HSE06 hybrid DFT predicts that a Ge substitutional on N (GeN) in w-aluminium nitride (charge +2, spin 3/2, about C3v symmetry, nucleus: Al with 4 N at 1.86 to 2.11 Å, 1 Ge at 2.44 Å and 3 Al at 2.61 Å, 2.44 Å from the atom with the most spin) (remark: the isotropic part lacks core polarization) has an a_iso(²⁷Al) of -14.5 MHz and an axial part b of the aluminum-27 hyperfine interaction (A∥ = A_iso + 2b) of 2.99 MHz.

PBEsol on HSE06 geometries gives a F–H defect pair (F(O)–H(i)) in alpha-aluminium oxide (space group No. 167) (charge -1, spin 1/2, about C1 symmetry, nucleus: Al with 6 O at 1.79 to 2.00 Å, 3.22 Å from the atom with the most spin) (remark: this charge is never the stable one; the isotropic part lacks core polarization) an a_iso(²⁷Al) of 64.8 MHz and an axial part b of the aluminum-27 hyperfine interaction (A∥ = A_iso + 2b) of 1.83 MHz.